Calculated properties

wurtzite-structure AlN containing 8.33 at.% indium and 8.33 at.% lutetium relative to total cations, stress-free, one quasi-random Al40In4Lu4N48 cell, single domain by HSE06 (remark: not checked against measurements) => piezoelectric constant e33 1.57 C/m², piezoelectric constant e31 -0.62 C/m², piezoelectric constant e15 -0.34 C/m², piezoelectric constant e31,f of a clamped film -1.17 C/m²